{"formula": "AgMgF5", "sg": "P-1", "xc": "r²SCAN", "magnetic moment per atom [Bohr magnetons per atom]": 0.00}
{"formula": "hexagonal Mg3In", "sg": "#194", "xc": "r²SCAN", "magnetic moment per atom [Bohr magnetons per atom]": 0.00}